DFT results

With HSE, we obtain for BiNiIO6 [P-31c, trigonal] a computed least direct gap of 3.20 eV. Calculations on Lu5SbTe5 [C2/m, monoclinic] with r²SCAN yield a net moment of 0.0 μB per atom. Calculations on indium aluminum arsenide (InAl2As3) [Cc, monoclinic] with r2SCAN+rVV10 yield a volume of 24 Å³ per atom. With r²SCAN, we obtain for A-site-ordered spinel LiInCr4S8 a lowest optical vibration of 112 cm⁻¹.